Computed values

With a mean-field microkinetic model on r2SCAN+rVV10//rev-vdW-DF2 (worse than guessing on published processes), we obtain for thermal ALD of rhodium films on the (111) face of rhodium by successive exposures to [Rh(η5-C5H4Et)(η4-1,3-cyclohexadiene)], NH3 and H2 (doses: 10 Pa for 2 s then 100 Pa for 10 s then 100 Pa for 10 s, with 5 s purges, chd: 1,3-cyclohexadiene) (remark: this model missed its lab check; the model has no sink for the precursor's carbon, so any that stays limits growth; no sign that the precursor is stable; the slab's lower magnetic state isn't used) an ALD process window, max. temperature (50–400 °C scanned) of 400 °C.
Calculations on thermal ALD of Ru on Ru(10-15) from Ru(CH2CHCHCH2)(PhEt), then O2, then H2 (doses: 10 Pa for 2 s then 100 Pa for 10 s then 100 Pa for 10 s, with 5 s purges, PhEt: ethylbenzene) with a mean-field microkinetic model on r2SCAN+rVV10//rev-vdW-DF2 (worse than guessing on published processes) (remark: this model missed its lab check; every site acts as a step edge in the model; the precursor already loosens a ligand as it lands; the model has no sink for the precursor's carbon, so any that stays limits growth; no sign that the precursor is stable) yield an ALD process window, max. temperature (50–400 °C scanned) of 400 °C.
Calculations on thermal ALD of Ir on Ir(111) from Ir(acetylacetonate)(CO)2, followed by H2O (doses: 10 Pa for 2 s then 100 Pa for 10 s, with 5 s purges, acac: acetylacetonate) with a mean-field microkinetic model on rev-vdW-DF2 (worse than guessing on published processes) (remark: this model missed its lab check; the model has no sink for the precursor's carbon, so any that stays limits growth; no sign that the precursor is stable; rests on which adsorbates are assumed to crowd each other; the precursor may go on decomposing, so the real window may end far lower; the film may be impure) yield an ALD process window, max. temperature (50–400 °C scanned) of 300 °C.